Simulation summary

formula, symmetry, theory, bulk modulus B_0 [GPa]
Ti3MoC4, I4/mmm, PET-OMat-S (machine-learned potential), 276
V6W5Mo, Immm, GGA-PBEsol, 260
Cd2Zn3Se2Te3, Cm, GGA-PBEsol, 51
Ti4IrAu, P4/mmm, GGA-PBEsol, 168